* clean Si(100)-p(2×2) asymmetric-dimer surface after addition of 10.2 Cl/nm², one impact of a neutral 15 eV Ar atom, normal incidence, b = 1.55 Å and 1.81 Å to Cl atoms at 0.7 Å and 1.9 Å below the top respectively, Ts = 0 K, taken at maximum projectile force: r2SCAN molecular dynamics (remark: one trajectory, not a mean) net force on the projectile 11.1 eV/Å, d(projectile–nearest Cl) 2.07 Å, depth of the incident particle beneath the highest host atom (negative when above) -0.35 Å